DFT results

r²SCAN+D3 predicts that Er-211 (BaEr2CuO5) has a ΔE_f of -3.09 eV/atom.